Simulation summary

Crystal & Space group & System & Method & Result & experiment \\
\hline
monoclinic SiGe & Cc, monoclinic & -3% (010) biaxial strain & GFN1-xTB (tight binding) & volume 22.3 Å³ per atom & - \\
orthorhombic HfTa$_2$NbO$_8$ & Imm2, orthorhombic & +1.6% (100) biaxial strain & DFT-PBE & calculated band gap 0.00 eV & - \\
tetragonal YInN$_2$ & P4/mmm, tetragonal & - & DFT-PBEsol & formation energy -0.86 eV per atom & - \\
tetragonal BaCaHf$_2$O$_6$ & P4/mmm, tetragonal & - & DFT-PBE & shear modulus (Hill average) 91.26 GPa; Young's modulus (Hill average) 230.4 GPa; elastic constant C11 328.4 GPa; elastic constant C12 82.97 GPa; elastic constant C13 75.60 GPa & - \\
monoclinic TaMo$_3$N$_4$ & P2/m, monoclinic & - & DFT (r2SCAN) & density of states within about 0.2 eV of the Fermi level 0.466 states/eV per atom & - \\
monoclinic ZrTaWSi$_6$ & P2, monoclinic & under uniaxial strain of +0.75% in the [010] direction & DFT-PBEsol & longest distance from W to its first shell of neighbours 2.814 Å; mean transverse strain -0.141 % & - \\
NaAg3I4 & P-43m & - & r2SCAN+D3(BJ) & calculated smallest direct gap 2.293 eV & - \\
gray Se & - & - & LAK & elastic constant C33 78.13 GPa; elastic constant C44 11.29 GPa; Poisson's ratio (Hill average) 0.295; longitudinal speed of sound in a polycrystal 2.580 km/s; transverse speed of sound in a polycrystal 1.390 km/s; elastic Debye temperature 146.5 K & C33 = 76.1 GPa (trigonal, single crystal, 298 K), C44 = 14.8 GPa (trigonal, single crystal, 298 K), Poisson's ratio = 0.27 (trigonal, isotropic value calculated from elastic data), longitudinal speed of sound = 3350 m/s (293 K), Debye temperature = 150 K (hexagonal); Se (amorphous): transverse speed of sound = 0.96 km/s (290 K) \\